Relaxed structures from a DFT study of interstitial O near the interface of Al2O3 on As-terminated In0.5Ga0.5As(001)

They can include metastable forms and reference structures, such as a clean host or a free molecule. Learned potentials proposed many of the starting structures, and made any amorphous part.

A periodic cell (Al116As112Ga48H8In48O163, charge -2), relaxed in HSE06:
495
Lattice="11.849 11.7451 0 -11.849 11.7451 0 -0.5169 -0.4714 31.2563" pbc="T T T"
As 4.178 4.719 0.197
As -3.721 7.785 0.239
As 0.884 12.425 0.249
As -10.925 12.473 0.234
As -3.881 13.765 0.194
As 7.944 13.836 0.233
As 4.154 16.489 0.229
As -1.207 4.818 0.318
As 0.664 6.489 0.308
As -3.746 19.471 0.322
H 5.27 5.762 0.39
H 5.249 17.529 0.41
As -1.216 16.605 0.476
As 3.454 9.345 0.65
As -2.209 9.714 0.616
As 0.651 18.265 0.556
As -8.419 9.342 0.67
As 9.584 9.687 0.668
In -0.062 2.77 1.538
In -6.067 8.74 1.539
In 5.777 8.715 1.573
Ga -9.199 11.485 1.625
Ga 2.644 11.467 1.624
In -0.048 14.492 1.563
In -6.103 14.689 1.638
Ga -3.305 11.743 1.74
Ga 8.514 11.76 1.745
In 5.727 14.701 1.662
Ga 2.585 5.744 1.811
Ga -2.817 5.926 1.816
In -0.09 8.561 1.782
Ga 2.626 17.48 1.924
Ga -2.853 17.684 1.937
In -0.17 20.372 1.919
As -7.718 13.074 2.998
As 4.117 13.072 3.004
As -4.462 4.424 3.095
As -1.763 13.134 3.117
As 10.08 13.148 3.101
As -4.472 16.134 3.127
As 1.414 4.139 3.249
As 4.162 7.181 3.159
As -4.597 10.177 3.192
As 7.235 10.187 3.21
As 4.194 18.956 3.192
As 1.378 10.103 3.288
As 1.421 15.855 3.296
As 1.388 21.892 3.321
As -1.686 7.307 3.45
As -1.713 19.057 3.559
In -6.189 11.673 4.627
In 5.647 11.68 4.639
Ga -3.155 14.568 4.601
Ga 8.687 14.59 4.58
In -0.133 5.659 4.735
In 5.699 5.72 4.671
Ga 2.8 8.632 4.673
Ga -3.183 8.749 4.743
In -0.258 11.607 4.652
In 11.576 11.638 4.666
Ga -9.004 14.492 4.651
Ga 2.855 14.473 4.687
In 5.726 17.472 4.685
Ga 2.803 20.393 4.693
Ga 8.632 8.776 4.789
In -0.124 17.388 4.772
As -1.816 4.252 6.146
As -7.715 10.172 6.141
As 4.123 10.161 6.134
As 1.421 13.027 6.119
As -10.428 13.053 6.109
As -4.532 13.099 6.086
As 7.315 13.115 6.079
As 4.168 4.213 6.153
As -4.551 7.231 6.152
As 1.444 7.175 6.162
As 7.266 7.224 6.154
As -1.806 10.184 6.194
As 10.035 10.206 6.21
As -1.818 15.983 6.165
As 4.182 15.964 6.163
As 1.45 18.927 6.176
In -0.171 2.79 7.582
Ga 2.792 5.703 7.604
Ga -3.167 5.761 7.613
In -6.122 8.71 7.631
In -0.179 8.662 7.607
In 5.711 8.709 7.637
Ga -9.088 11.606 7.628
Ga 2.762 11.588 7.639
Ga -3.174 11.656 7.613
Ga 8.664 11.674 7.618
In -6.087 14.529 7.637
In -0.165 14.52 7.591
Ga -3.181 17.507 7.607
Ga 2.799 17.452 7.617
In -0.189 20.414 7.608
In 5.767 14.527 7.652
As -4.52 4.296 9.102
As 1.409 4.265 9.064
As -1.795 7.219 9.087
As 4.133 7.184 9.063
As -10.45 10.136 9.093
As 1.404 10.122 9.104
As -4.517 10.181 9.087
As 7.324 10.183 9.084
As -7.704 13.072 9.097
As -1.779 13.085 9.069
As 4.148 13.061 9.104
As 10.068 13.098 9.065
As -4.526 16.04 9.096
As 1.407 16.008 9.071
As 4.144 18.939 9.067
As -1.809 18.965 9.081
In -0.202 -0.124 10.548
Ga -3.125 2.824 10.536
Ga 2.778 2.816 10.548
In -0.21 5.712 10.534
Ga -3.125 14.573 10.528
In -0.229 17.457 10.534
Ga 2.766 20.376 10.542
In 5.702 5.747 10.577
Ga 2.77 8.615 10.551
Ga -3.15 8.719 10.57
Ga 8.687 8.718 10.569
In -6.089 11.634 10.589
In -0.19 11.618 10.555
In 5.754 11.617 10.605
Ga 2.78 14.556 10.554
In 5.703 17.491 10.582
As 1.371 1.391 11.993
As -1.75 4.219 12.034
As -4.536 7.229 12.005
As 1.366 7.163 12.009
As 4.188 10.048 11.985
As -7.671 10.085 11.967
As 10.073 10.178 12.048
As 1.383 13.128 12.001
As -4.48 13.153 12.02
As 7.36 13.15 12.025
As -1.768 15.966 12.045
As 1.357 18.918 11.993
As -4.552 18.979 12.015
As 4.133 4.256 12.064
As -1.767 10.178 12.051
As 4.129 16.004 12.067
Ga -9.06 11.606 13.307
Ga 2.801 11.58 13.309
Ga -3.165 5.71 13.4
Ga -3.191 17.463 13.415
Ga 2.682 5.68 13.508
In -0.182 8.66 13.507
Ga 8.746 11.726 13.506
Ga -3.072 11.751 13.507
Ga 2.656 17.425 13.501
In -0.189 20.406 13.501
In -0.175 2.798 13.614
In -6.089 8.684 13.552
In 5.747 8.65 13.609
In -6.045 14.594 13.558
In -0.16 14.557 13.613
In 5.79 14.588 13.57
As 1.423 10.249 14.81
As -10.434 10.266 14.812
As -7.71 13.011 14.79
As 4.144 12.983 14.787
As -1.869 7.151 14.87
As -4.442 10.282 14.879
As 7.393 10.273 14.919
As -1.867 18.892 14.872
As 3.997 18.952 14.87
As -4.515 4.436 15.023
As 4.009 7.138 14.954
As 1.384 4.252 15.148
As -4.526 16.164 15.063
As -1.733 1.353 15.155
As -1.69 13.094 15.161
As 1.405 15.983 15.152
Ga -3.064 8.797 16.309
Ga 8.776 8.768 16.319
Ga -9.005 8.895 16.285
Ga 2.843 8.896 16.303
In -6.218 11.561 16.358
In 5.608 11.562 16.406
Ga -9.067 14.277 16.427
Ga -3.172 2.946 16.487
In -6.348 5.792 16.455
In -0.315 5.807 16.497
Ga 2.801 14.205 16.469
Ga -3.106 14.703 16.493
In -0.313 17.525 16.484
In 5.525 5.731 16.578
In -11.944 11.526 16.61
In -0.009 11.546 16.647
As -5.267 7.989 17.502
As 0.733 8.011 17.503
As 6.58 7.97 17.543
As 0.746 19.736 17.48
As 4.651 15.367 17.575
H -3.432 12.085 17.694
As -4.533 13.128 17.738
H 8.416 12.09 17.767
As -9.727 12.316 17.782
As 7.304 13.127 17.805
As -7.276 15.264 17.761
As -1.213 9.499 17.899
As -7.147 9.615 17.857
As 4.675 9.603 17.884
As 2.127 12.307 17.908
As -1.201 21.214 17.903
As -1.825 4.507 18.264
As -1.821 16.27 18.282
H 1.072 19.455 18.93
H 1.047 7.718 18.955
Al 3.103 15.76 19.283
Al 3.025 3.925 19.465
O -2.304 11.529 19.707
O 1.462 16.429 19.687
O 1.427 4.626 19.793
O -4.93 5.908 19.809
O 9.633 11.478 19.753
O -0.012 13.742 19.811
Al -0.153 3.723 19.909
Al -4.925 7.832 19.908
Al 6.933 7.805 19.942
Al -0.085 15.514 19.908
O -4.945 17.611 19.87
O -0.001 1.936 19.97
Al -3.176 5.73 19.965
Al -3.187 17.405 20.028
Al -10.283 12.764 20.09
O -4.918 9.6 20.185
O 6.96 9.581 20.234
Al -4.37 13.478 20.168
O 2.965 14.244 20.173
O -7.353 12.078 20.301
Al 7.452 13.48 20.256
O -3.081 7.506 20.428
Al -1.417 12.83 20.35
Al 1.535 12.881 20.363
O 3.874 16.997 20.38
O -3.062 19.189 20.432
Al -1.442 1.031 20.526
Al 8.36 10.644 20.521
Al -3.544 10.664 20.481
O 4.549 12.035 20.454
O -2.726 14.104 20.471
O -2.715 2.308 20.554
O 3.848 5.128 20.581
Al -6.25 10.797 20.591
Al 5.667 10.785 20.718
O -9.085 14.212 20.683
O -5.738 14.515 20.717
O 6.06 14.5 20.74
Al -6.359 5.743 20.82
Al -7.33 13.68 20.773
Al 4.467 13.671 20.806
Al 5.498 5.707 20.912
O 0.811 11.345 20.943
O -4.751 11.9 20.918
O 7.168 11.879 20.984
Al 2.182 17.543 21.004
Al 2.158 5.792 21.091
O -6.373 7.504 21.103
O 5.455 7.473 21.123
O -10.757 11.583 21.273
O 2.625 19.255 21.381
O 2.627 7.474 21.451
O -3.058 4.922 21.562
O -3.045 16.63 21.647
O -0.665 3.784 21.65
O 0.429 6.268 21.676
O -0.583 15.484 21.676
O 0.441 17.996 21.709
Al -2.019 19.953 21.7
Al -2.117 8.265 21.767
O -0.311 20.555 21.836
O -0.384 8.719 21.866
O 9.154 9.855 21.888
O -2.719 9.956 21.895
Al -7.721 8.288 21.999
Al 4.136 8.278 22.043
O -7.139 10.015 21.989
Al -2.51 3.29 22.057
O 4.753 9.983 22.083
O 1.508 13.586 22.091
Al -2.442 14.957 22.06
Al 0.559 10.273 22.231
O -1.333 12.693 22.161
O -1.359 0.74 22.308
O -5.613 5.101 22.357
Al 1.042 7.764 22.436
O 2.229 16.504 22.414
O -5.572 16.816 22.427
Al 1.081 19.521 22.383
Al 0.612 22.088 22.354
O 2.084 4.727 22.55
O -7.397 14.336 22.517
O 4.313 14.382 22.522
Al -5.623 15.012 22.479
Al 6.094 15.043 22.488
Al 2.756 3.141 22.747
Al 0.276 4.863 22.708
O -4.026 14.196 22.659
O 7.761 14.307 22.653
Al 0.385 16.587 22.832
Al -3.947 5.762 22.857
Al -2.034 11.233 22.927
Al 2.538 14.851 22.863
Al -3.885 17.575 22.945
O -2.816 7.161 23.021
O -9.935 9.376 23.014
O 1.863 9.362 23.007
Al -0.08 13.83 23.032
O -2.631 18.912 23.025
Al 9.7 10.831 23.249
Al -0.437 1.858 23.337
O 1.234 2.459 23.303
Al -7.061 10.93 23.561
Al 4.775 10.988 23.616
O -1.746 2.995 23.729
O -7.794 7.71 23.718
O -0.546 10.674 23.66
O -1.701 14.672 23.722
O 4.065 7.698 23.751
O -5.936 12.42 23.782
O 5.886 12.528 23.761
O 0.919 15.141 23.838
O -0.472 22.416 23.821
O -3.35 11.634 23.994
O 8.458 11.776 24.047
Al -4.339 13.122 24.024
Al 7.47 13.245 24.03
O -8.307 12.231 24.114
O 1.217 19.071 24.116
O 1.177 7.305 24.168
O 3.55 12.243 24.184
O -3.519 4.79 24.323
O -5.738 9.896 24.312
O -5.719 14.858 24.329
O 6.067 14.968 24.333
O -4.803 18.731 24.281
O -0.347 5.123 24.373
O 6.108 10.043 24.419
Al -7.186 13.637 24.439
O -3.532 16.563 24.411
O -0.551 17.099 24.399
O -4.904 6.721 24.505
O 8.994 9.437 24.521
Al 4.611 13.698 24.466
Al -9.311 8.578 24.554
Al 2.534 8.584 24.565
O 0.399 12.962 24.566
O -8.61 14.979 24.624
O 3.168 14.927 24.72
Al -3.111 19.457 24.66
Al 5.349 7.143 24.811
Al -3.159 7.438 24.767
O -8.098 9.95 24.84
Al -1.895 4.344 24.949
Al -6.616 7.125 24.864
O -2.921 9.104 24.897
O 3.736 9.946 24.875
Al -4.124 10.274 24.885
Al -1.87 15.986 24.884
O 0.031 1.341 24.971
Al 7.689 10.465 24.998
Al -5.235 4.797 25.056
Al -5.185 16.371 25.09
Al 1.554 2.34 25.21
Al -0.05 11.436 25.169
O 5.069 5.437 25.27
O 4.916 17.187 25.315
Al 0.764 6.111 25.424
Al -11.99 11.425 25.384
Al 1.453 14.175 25.355
Al 0.669 17.962 25.37
Al -8.831 11.416 25.672
Al 2.99 11.443 25.702
Al 3.562 4.567 25.807
O -3.917 13.361 25.787
O 7.887 13.448 25.813
O -10.505 10.696 25.927
O 1.335 10.651 25.877
Al 3.466 16.31 25.851
O 2.433 5.854 25.985
O -2.175 6.64 25.954
Al -6.538 9.829 25.958
Al 5.29 9.825 26.016
O 2.273 17.538 26.013
O -2.391 18.831 26.067
O 1.026 3.602 26.274
O 5.318 8.064 26.335
O 2.216 8.371 26.326
O -9.376 12.997 26.301
O -6.884 13.64 26.255
O 4.93 13.72 26.297
O 2.209 20.137 26.324
O -6.598 8.087 26.353
O -1.325 11.932 26.362
O 2.418 12.993 26.399
O -1.995 3.466 26.478
O -4.808 10.278 26.528
O 10.332 11.83 26.487
O -2.018 15.208 26.473
O 0.794 15.218 26.525
Al -2.342 1.7 26.614
O 7.102 10.22 26.631
Al -2.304 13.429 26.581
O -5.06 4.197 26.707
Al -5.271 14.05 26.711
Al 6.541 14.176 26.715
O -5.035 15.817 26.74
O -7.461 11.045 26.889
O 4.394 11.078 26.911
O 0.213 18.528 26.993
O 0.268 6.649 27.121
O -0.707 9.231 27.207
Al -1.472 7.607 27.277
Al 1.13 9.495 27.32
Al -1.356 19.358 27.339
O -0.737 21.037 27.309
Al 1.116 21.279 27.345
O 3.575 3.797 27.438
Al 2.222 6.957 27.503
Al -8.306 13.724 27.529
O 3.446 15.572 27.506
Al 2.075 18.699 27.506
Al 3.488 13.759 27.581
Al -1.141 10.868 27.834
Al 1.133 3.598 28.002
Al 10.637 10.883 28.003
Al -6.714 7.612 28.077
Al 5.243 7.597 28.069
O -3.316 8.372 28.114
Al -4.093 9.955 28.102
Al 1.053 15.318 28.196
Al -2.154 3.735 28.333
Al -5.125 4.884 28.323
O 3.886 6.488 28.259
Al 7.694 10.025 28.291
Al -2.166 15.419 28.312
Al -5.077 16.556 28.337
O 3.774 18.253 28.26
O -2.465 1.949 28.393
O -11.365 11.144 28.378
O 0.52 11.064 28.367
O -2.448 13.631 28.361
O -4.923 13.697 28.37
O 6.908 13.828 28.386
O -5.235 18.294 28.448
O -5.293 6.625 28.456
O 8.391 8.47 28.471
O -2.753 11.076 28.521
O 1.903 2.1 28.649
O -0.472 4.136 28.631
Al -7.069 11.142 28.643
O 1.774 5.219 28.681
O 1.826 8.425 28.664
O 9.049 11.142 28.717
Al 4.768 11.236 28.66
O 1.756 20.197 28.674
O -3.422 4.928 28.752
O -7.172 9.138 28.843
O 4.745 9.127 28.811
O 1.88 13.831 28.786
O -0.554 15.82 28.847
O -3.39 16.611 28.793
O 1.629 17.011 28.795
O -1.57 6.764 28.856
O -7.349 13.016 28.892
O 4.479 13.08 28.924
O -1.556 18.505 28.911
Al 3.654 4.833 28.954
Al -0.018 5.844 29.015
O -5.233 11.061 28.97
O 6.558 11.202 29.021
Al 3.575 16.622 28.996
Al -3.422 6.845 29.09
Al -3.83 12.469 29.127
Al -3.439 18.584 29.149
O -8.854 11.027 29.223
Al 7.99 12.588 29.175
O -6.386 15.782 29.214
O 5.409 15.864 29.207
O 3.024 11.024 29.251
Al 1.568 12.139 29.392
Al -10.268 12.186 29.367
Al -0.139 17.476 29.41
Al -8.823 9.275 29.616
Al 3.1 9.26 29.597
Al -6.127 14.037 29.655
Al 5.69 14.126 29.668
H -2.376 9.508 30.431
H -2.367 21.158 30.493
